First-principles data

The reaction O-H* + SiI4 → O-SiI3* + HI (first ligand exchange) on α-cristobalite SiO₂(101) slab with 4.9 single Si–OH groups per square nanometer of surface (1.63 nm² cell) was studied in r2SCAN+rVV10, where its saddle-point distance R(H···I) of the bond formed in the reaction equals 2.65 Å, its saddle-point distance R(Si···O) of the bond formed in the reaction equals 1.96 Å, its saddle-point distance R(O···H) of the bond broken in the reaction equals 0.98 Å and its saddle-point distance R(Si···I) of the bond broken in the reaction equals 2.70 Å.